Simulation summary

HSE06 hybrid DFT gives P substituting for O (site 4 of 6) in AlNbO4 (P2) (1 in 24) a substitution energy of 5.99 eV.
HSE06 hybrid DFT predicts that Ba incorporated on the Sr sublattice in SrPt3P (C2/m) (1-in-6 replacement) (remark: doubtful: the cells may differ in a second way, such as a distortion that only some of them made, so their differences needn't come from the stated change) has a substitution energy of 0.18 eV.
r2SCAN meta-GGA predicts that Zn substituting for In in InSn2Br5 (Fmmm) (1 in 4) (remark: doubtful: the cell's symmetry or starting geometry may have kept it from a lower structure) has a substitution energy of 2.05 eV.
HSE06 hybrid DFT gives Br substituting for O (site 3 of 4) in LaTaO4 (Cmc21) (1 in 16) (remark: doubtful: it includes the strain energy of another functional's geometry) a substitution energy of 5.83 eV.
HSE06 hybrid DFT gives S incorporated on the N sublattice in barium nitride hydride (P-3m1) (1-in-9 replacement) (remark: doubtful: it includes the strain energy of another functional's geometry) a substitution energy of -1.64 eV.
DFT (PBEsol) gives Ge incorporated on the Si sublattice (5-fold site) in La2Pt4CuSi3 (C222) (1-in-9 replacement) a substitution energy of 0.45 eV.
r2SCAN+D3(BJ)-ATM predicts that Sb incorporated on the Ge sublattice (site 3 of 5) in Sn6Ge5Si5 (P3m1) (1-in-15 replacement) has a substitution energy of 0.65 eV.
r2SCAN meta-GGA predicts that Hg substituting for Al in CoAl2S4 (I41/amd) (1 in 8) (remark: not the ground state) has a substitution energy of 4.11 eV.
MS-B86bl predicts that Cu incorporated on the W sublattice in ReO3-type tungsten trioxide (1-in-8 replacement) (remark: doubtful: it includes the strain energy of another functional's geometry) has a substitution energy of 11.32 eV.
DFT (PBEsol) gives Se incorporated on the O sublattice in pyrite iridium oxide (1-in-16 replacement) a substitution energy of 3.56 eV.
PET-OMat-S (machine-learned potential) gives Ni incorporated on the Co sublattice (next to 10 Co and 2 Hf) in HfCo8 (I4/mmm) (1-in-24 replacement) a substitution energy of -0.10 eV.
DFT (PBEsol) predicts that Ir incorporated on the Ag sublattice in chalcopyrite silver aluminum telluride (1-in-10 replacement) has a substitution energy of 2.43 eV.
PET-MAD-S 1.6 (machine-learned potential) gives Hf incorporated on the Sc sublattice in Ra2ScSbO6 (Fm-3m) (1-in-4 replacement) a substitution energy of 1.02 eV.
PET-OMat-S (machine-learned potential) gives Al substituting for Si in MgPtSi (Pnma) (1 in 16) a substitution energy of -0.29 eV.
PET-OMAD-S (machine-learned potential) predicts that K incorporated on the Ba sublattice in BaYB12 (Fm-3m) (1-in-4 replacement) has a substitution energy of 1.64 eV.
DFT-LDA gives Br incorporated on the O sublattice (next to 2 Li and 1 Ta) in lithium tantalate (Cmcm) (1-in-18 replacement) (remark: doubtful: it includes the strain energy of another functional's geometry) a substitution energy of 4.10 eV.